Simulation summary

A surface Ga atom (bonded to 4 O, and to O of the adsorbate; 2.3 Å below the adsorbate-free surface's top heavy atom) beside intact adsorbed iPrOH on amorphous InGaZnO4 with 6.9 OH per nm² (coverage 0.86 per nm²) was studied in r2SCAN on r2SCAN+rVV10 geometries (remark: one small patch, and a learned potential made the glass; the surface is metastable, as it has a lower form), where its Bader atomic charge q(Ga) in the electronic ground state equals 1.94 e and its net Bader charge of the core-ionized gallium atom, core-hole charge included equals 2.33 e.
Within LDA, anatase TiO2 with 2 N for O and 1 O vacancy in 8 formula units (lowest arrangement found, stress-free, space group C2/m, the ideal anatase cell's axes a ≤ b, single domain at 0 K and fixed strain) (remark: the same calculation in r2SCAN+rVV10 missed its lab check) is found to have a ⟨ε$_{s}$⟩ of 36.0, an a-axis static dielectric constant of 31.2, a zero-frequency dielectric constant for E ∥ b of 54.6 and a total (ionic + electronic) dielectric constant in the c direction of 22.2.
Diffusion of interstitial Ti in Ta$_{2}$N [P$\bar{3}$1m] was studied in optB86b-vdW on r2SCAN geometries (remark: not checked against measurements; a lower, disordered structure isn't counted; a lower path may be missing), where its migration energy in the (001) plane equals 0.83 eV, its 3D migration barrier equals 0.88 eV and its solution energy at the highest saddle point, relative to bulk Ti equals 7.58 eV.
Within PBEsol, a periodic stack of TiO$_{2}$ and SiO$_{2}$ (001) layers sharing one rutile lattice (1 and 1 cation planes in turn, stress-free, space group Cmmm, the ideal rutile cell's axes a ≤ b, single domain at 0 K and fixed strain) (remark: the same calculation in r2SCAN+rVV10 missed its lab check; undoped rutile TiO2 comes out much too soft) is found to have a relative permittivity perpendicular to the layers, evaluated between ±1 MV/cm of 174, an induced polarization perpendicular to the layers at E = 1 MV/cm of 15.34 μC cm⁻² and a stored energy density at an out-of-plane field of 1 MV/cm of 5.41 J/cm³.
CHCHCHCHCH(ads) → CHCHCCHCH(ads) + H(ads) on Ni-terminated δ-Ni$_{2}$Si(100) (axes b < a < c) was studied in RPBE//rev-vdW-DF2 (remark: not checked against measurements), where its energy of reaction with all species adsorbed separately equals -0.02 eV.
Within r2SCAN-D4//PBE0-D3(BJ), the gas-phase reaction Se(SiMe3)2 + H2O → Se(SiMe3)(OH) + SiHMe3 (remark: not checked against measurements) is found to have a ΔH(298 K) of reaction of 189.7 kJ mol⁻¹.
Within PBEsol, zinc-blende-type AlN alloyed with Er at a cation fraction of 4.17% (stress-free, one quasi-random Al46Er2N48 cell) (remark: not checked against measurements) is found to have an energy above the wurtzite phase of 50.9 meV per formula unit.
Within r2SCAN, WSi2 [I4/mmm] (C11b structure, in shear on (110) along [1-11], other stresses relaxed) is found to have a true (Cauchy) shear stress when sheared by 1.4% of 2.88 GPa, a true (Cauchy) shear stress when sheared by 3.5% of 7.12 GPa, a true (Cauchy) shear stress when sheared by 7% of 13.8 GPa, a true (Cauchy) shear stress when sheared by 10.5% of 19.7 GPa, a true (Cauchy) shear stress when sheared by 14% of 24.4 GPa and a true (Cauchy) shear stress when sheared by 17.5% of 27.9 GPa.
Within scalar-relativistic r2SCAN, a free pair of neutral potassium and strontium atoms (lowest electronic state found, relative to the separate atoms) (remark: not checked against measurements) is found to have an interatomic potential at 3.25 Å of 0.435 eV, an interatomic potential at 3.5 Å of 0.111 eV, an interatomic potential at 3.75 Å of -0.091 eV and an interatomic potential at 4 Å of -0.202 eV.
Within HSE06-D3(BJ)//r2SCAN+rVV10 with a CCSD(T) cluster correction, the etch step (*O)2SiF2 + H2O(g) → (*O)SiF2(OH) + *OH (H2O breaking the Si-O back bond) on fluorine-terminated (0001) surface of α-quartz SiO$_{2}$ (9.7 F atoms per nm²) (1.44 nm² cell) (remark: r2SCAN+rVV10 missed its lab check on barriers; a higher saddle may lie on the way) is found to have an E$_{a}$ (from the adsorbed state) of 1.35 eV, a relative TS energy (separated reactants = 0) of 1.07 eV and a ΔE‡_rev of 1.12 eV.
Within r2SCAN + SOC + Boltzmann transport with a constant mean free path, InTe [Fm-3m] (r2SCAN structure) (remark: not checked against measurements; without dispersion, so weakly bound layers or chains may lie too far apart) is found to have a transverse ordinary magnetoresistance Δρ/ρ$_{0}$ (three-axis mean, B × mean free path = 100 T·nm) of 0.091 %, a transverse ordinary magnetoresistance Δρ/ρ$_{0}$ (three-axis mean, B × mean free path = 1000 T·nm) of 4.2 %, an ordinary (orbital) longitudinal magnetoresistance averaged over three axes at a field–mean-free-path product of 100 T nm of 0.025 % and an ordinary (orbital) longitudinal magnetoresistance averaged over three axes at a field–mean-free-path product of 1000 T nm of 1.7 %.
Within HSE06, a B interstitial defect in wurtzite CdSe [P6$_{3}$mc] (remark: a lower state may be missing; spin-orbit coupling matters here, and is left out; this method missed its lab check) is found to have a (3+/1+) charge transition level above the VBM of 1.09 eV and a (3+/1+) charge transition level below the CBM of 0.49 eV.
Within RPBE//rev-vdW-DF2, the reaction Ir(MeCp)(cod)(g) + 9/2 CH3CH2OH(g) → Ir(s) + 9/2 CH3CHO(g) + 7 C2H4(g) (cod: 1,5-cyclooctadiene) (remark: this method missed its lab check, putting depositions too far uphill) is found to have an electronic energy of reaction of 3.61 eV, a Gibbs free energy of reaction at 200 °C and 1 bar partial pressure of each gas of -2.37 eV, a Gibbs free energy of reaction at 300 °C and 1 bar partial pressure of each gas of -3.44 eV and a Gibbs free energy of reaction at 400 °C and 1 bar partial pressure of each gas of -4.51 eV.
Within PBE0-D3(BJ) on r2SCAN+rVV10 geometries, the reaction Si-O + H2O → Si-OH + H-O of one molecule with one Si-O bond in non-crystalline SiOₓ of composition x = 1.75 (Si$_{40}$O$_{70}$ cell) (at one 1.63 Å bond picked for a low transition state, with the attacked Si bonded to 4 O, and the leaving O to 2 Si at an angle of 137° to the bond) (remark: the same calculation in r2SCAN+rVV10 missed its lab check on reaction energies; the glass is a bond-switching model) is found to have a reaction energy relative to the gas-phase molecule and the pristine glass (negative = exothermic) of -0.33 eV.
Within PBEsol, ZB AlN containing 16.7% calcium and 16.7% hafnium (cation basis) (stress-free, one quasi-random Al32Ca8Hf8N48 cell) (remark: not checked against measurements) is found to have an energy above the wurtzite phase of 69.8 meV per formula unit.
Ir(CH$_{2}$CHCH$_{2}$)(CO)$_{3}$* decomposition to Ir(CO)$_{3}$* + CH$_{2}$CHCH$_{2}$* on an Si-terminated IrSi(011) slab with axes labelled so that b < a < c was studied in RPBE//rev-vdW-DF2 (remark: this method puts whole depositions too far uphill), where its energy of reaction with all species adsorbed separately equals -1.10 eV.